PBE0-D3(BJ)//ωB97X-D3(BJ) predicts that the gas-phase dissociation AlMeCl2 → AlMeCl + Cl (remark: not checked against measurements) has an energy required to break the bond at T = 0 K of 4.97 eV. transition-state theory on r²SCAN+rVV10 predicts that 1-hexene adsorbed on bare (110) face of molybdenum (10 Pa gas pressure, 1.12 nm² cell) has a log10 θ$_{eq}$ of the intact molecule at 250 °C, neglecting reactions of 0.0. LDA on r²SCAN+rVV10 geometries gives the (21$\bar{3}$0)-plane 180° domain wall of wz-Al$_{0.917}$B$_{0.083}$N (kinked IDB*, kink spacing 2½ cells, migrating by kink motion, single random configuration of 216 sites) (remark: not checked against measurements) an areal energy density of the domain wall of 301 mJ/m². PBE0-D3(BJ)//ωB97X-D3(BJ) gives the gas-phase dissociative electron attachment e⁻ + MoCp2(OMe)2 → MoCp2(OMe)⁻ + OCH3 (remark: not checked against measurements) a thermodynamic threshold energy at 0 K of 1.43 eV. B3LYP-D4/C-PCM with no outer waters predicts that aqueous [Ge(C4H4O6)(OH)3(H2O)]⁻ (distorted octahedral, singlet, ligand bound by 1 alcohol O and 1 carboxyl O, protonated at alcohol O and carboxyl O; ligand, in any protonation state: L-tartrate) has an O–H distance for the bond involving the most positive hydrogen atom of 0.970 Å, a zero point energy E$_{ZP}$ of 414.4 kJ/mol and a co-ordination number of the germanium centre of 6. DFT-r2SCAN gives an H atom (neighbours Ga at 1.67 Å (which has 4 O), In at 2.06 Å (5 O); nearest O at 2.52 and 2.64 Å) at an O vacancy holding one H (charge +1; as H on metal; the missing O was bonded to 3 In and 1 Ga; nearest metals Ga at 1.7 Å, In at 2.3 Å, In at 2.6 Å, In at 2.7 Å and In at 3.3 Å) in non-crystalline In–Ga–Zn oxide with [In]:[Ga]:[Zn] = 3:1:1 (remark: such values missed their lab check, which had only other elements; a learned potential made the glass) a C_Q (e²qQ/h) of ²H of 0.054 MHz and an EFG asymmetry parameter η of 0.27. RPBE gives Li at a substitutional site (LiCo) in α-cobalt (remark: this method missed its lab check) a relaxation volume of 0.5 Å3, a dE_f/dε for biaxial strain in the (001) plane, tension positive of 0 meV/% and a strain derivative of the defect formation energy under uniaxial tension along [100] of 0 meV/%. PBE0-D3(BJ) predicts that the gas-phase reaction HfEt(NMe2)3 → HfH(NMe2)3 + C2H4 has an imaginary frequency of the transition state (absolute value) of 255 cm^-1, an internuclear distance of the partially broken C-H bond in the activated complex of 1.814 Å, an internuclear distance of the partially broken Hf-C bond in the activated complex of 2.572 Å and a Hf-H distance of the forming bond at the TS of 1.905 Å.